First-principles data

* TiAl2 (I41/amd), Ge substituting for Al (next to 6 Al and 6 Ti), 1 in 16: r2SCAN+SOC (remark: doubtful: it includes the strain energy of another functional's geometry) energy of substitution 0.23 eV
* SnLaO (P4/nmm, no. 129), N_O center, 1 in 8: DFT-HSE06 energy of substitution 4.22 eV
* V6GeSb (Pm-3, no. 200), Si_Sb center, 1 in 4: r2SCAN+SOC energy of substitution -1.09 eV
* Ga4N3As (Pm), Si substituting for As, 1 in 4: DFT-HSE06 (remark: doubtful: it includes the strain energy of another functional's geometry) energy of substitution 1.02 eV
* PtHfSc (Pnma, no. 62), Fe_Pt center, 1 in 8: DFT-r2SCAN energy of substitution 3.22 eV
* Al5Ni3PtCo (P4mm, no. 99), Hg_Al center (site 5 of 5), 1 in 20: rVV10 (remark: doubtful: it includes the strain energy of another functional's geometry) energy of substitution 2.40 eV
* Zn3BeTe4 (P-4m2, no. 115), Se_Te center (next to 2 Be and 2 Zn), 1 in 16: PET-OMAD-S (machine-learned potential) energy of substitution -0.47 eV
* In4NP3 (Amm2, no. 38), Ge_In center (next to 4 P), 1 in 16: DFT-r2SCAN energy of substitution -0.14 eV
* Cr3Si (Pm-3n, no. 223), As_Cr center, 1 in 24: BEEF-vdW (remark: doubtful: it includes the strain energy of another functional's geometry) energy of substitution 2.36 eV
* CdPb5Se3Te3 (P1, no. 1), Bi_Te center (next to 1 Cd and 5 Pb), 1 in 6: SCAN (remark: doubtful: it includes the strain energy of another functional's geometry) energy of substitution 1.49 eV
* Zr3Sr2O8 (C2/m, no. 12), H_O center (site 1 of 3), 1 in 16: MACE-MPA-0 (machine-learned potential) energy of substitution 4.66 eV
* In6PAs5 (R3, no. 146), Sn_As center (site 2 of 3), 1 in 20: DFT-r2SCAN (remark: doubtful) energy of substitution 1.74 eV
* TaLi7O6 (R3, no. 146), As_Li center (site 1 of 3), 1 in 14: optB88-vdW (remark: doubtful: it includes the strain energy of another functional's geometry) energy of substitution 5.92 eV
* Pd2B (Pnnm, no. 58), N_B center, 1 in 8: DFT-PBEsol energy of substitution 2.22 eV
* Ta2PdS6 (C2/m), Ge substituting for S (site 3 of 3), 1 in 18: r2SCAN+D3(BJ) energy of substitution 2.70 eV
* ZnRhMg (I4mm, no. 107), Cd_Mg center, 1 in 9: r2SCAN+SOC energy of substitution 0.46 eV
* BaV2O6 (C2/m), P substituting for O (site 2 of 3), 1 in 36: DFT-PBEsol energy of substitution 5.59 eV
* AgPt4Te8 (I-4m2, no. 119), P_Te center (4-fold site), 1 in 16: vdW-DF-C09 (remark: doubtful: it includes the strain energy of another functional's geometry) energy of substitution -0.07 eV
* V (Im-3m), Co substituting for V, 1 in 32: BEEF-vdW (remark: doubtful: it includes the strain energy of another functional's geometry) energy of substitution -0.63 eV
* SnSi6C2Ge5 (P1), P substituting for Ge (site 1 of 5), 1 in 10: DFT-r2SCAN energy of substitution 0.05 eV
* Cu3Ni4Ti (Fmmm, no. 69), Ta_Ti center, 1 in 4: BEEF-vdW (remark: doubtful: it includes the strain energy of another functional's geometry) energy of substitution 0.49 eV
* GeSe2 (I-42d), Pd substituting for Ge, 1 in 16: DFT-HSE06 (remark: doubtful: it includes the strain energy of another functional's geometry) energy of substitution 2.19 eV
* Au5YMg4 (P4/mmm, no. 123), Cd_Mg center (next to 8 Au and 6 Mg), 1 in 16: r2SCAN+SOC (remark: doubtful: it includes the strain energy of another functional's geometry) energy of substitution 0.76 eV
* NbAgCs2S4 (P-1, no. 2), Cd_Ag center, 1 in 4: DFT-HSE06 energy of substitution 0.67 eV